Simulation summary

Compound & Case & Theory & Upward displacement of the IrO after 202.57 fs [Å] & Upward displacement of the IrO after 258.25 fs [Å] \\
\hline
Ir(111), with a quarter layer of O in fcc hollows (2×2) & recoil ejection of IrO from the surface, IrO incl. shared ligands, outward surface-normal recoil of 9.908 eV (one trajectory), 9 Ir-Ir and 2 O-Ir surface bonds, Ir 1.22 Å below the top atom, 1.02 nm² cell, 0 K & r2SCAN molecular dynamics & 3.51 & 4.00 \\